DFT results

| compound | space group | functional | remark | result |
|---|---|---|---|---|
| PmZnSbO | No. 129 | r²SCAN shifted to the HSE06 gap | 4f levels left out | calculated E_onset − E_g 1.66 eV; photon energy hν at the 10 per micron onset of direct absorption 2.74 eV; absorption coefficient at 589 nm from direct transitions 0.25 per μm; maximum theoretical PV efficiency for a 0.5-micrometer-thick absorber (direct absorption only) 4.7 % |
| HfCoSi2 | Immm | r²SCAN | - | density of states at the Fermi level with spin-orbit coupling 0.48 per eV per atom; E_coh with spin-orbit coupling 5.64 eV/atom |
| CaPd2B | No. 180 | r²SCAN | - | imaginary dielectric function ε_2 (interband only) at 3 eV 8.8; imaginary dielectric function ε_2 (interband only) at 5 eV 5.9 |
| hexagonal antiperovskite Ba3BiN | - | r²SCAN+rVV10 | - | conduction-band effective mass 0.45 m0 |
| La3MgNi3 | Cmcm | r²SCAN | - | EFG tensor eigenvalue V_zz for Mg 2.76 ×10²¹ V/m²; asymmetry parameter of the electric field gradient at Mg 0.31; magnitude of the Mg quadrupole coupling constant 13.3 MHz; Mg NQR frequency ν_NQR (highest line) 3.91 MHz |
| AgHg2GaS4 | No. 121 | r²SCAN | - | single-crystal elastic constant C11 77.5 GPa; single-crystal elastic constant C12 56.7 GPa; single-crystal elastic constant C13 55.8 GPa; single-crystal elastic constant C33 72.4 GPa; single-crystal elastic constant C44 23.0 GPa; single-crystal elastic constant C66 26.5 GPa |
| Sc2Se | No. 194 | r²SCAN | - | EFG tensor eigenvalue V_zz for Sc -1.58 ×10²¹ V/m²; asymmetry parameter of the electric field gradient at Sc 0.00; magnitude of the Sc quadrupole coupling constant 8.41 MHz; Sc NQR frequency ν_NQR (highest line) 1.80 MHz; EFG tensor eigenvalue V_zz for Se 5.78 ×10²¹ V/m²; asymmetry parameter of the electric field gradient at Se 0.00 |
| EuNbO3 | No. 74 | r²SCAN | - | normalized volume derivative of the magnetic moment, (V/M)(dM/dV) 0.17; inverse volume compressibility 184 GPa |